InP (space group F-43m), in shear on (111) along [1-10], other stresses relaxed
functional: r²SCAN
min. In-P distance at max. stress (neighbors defined at zero strain): 2.53 Å
longest In-P distance at maximum stress among pairs that are neighbours in the undeformed lattice: 2.63 Å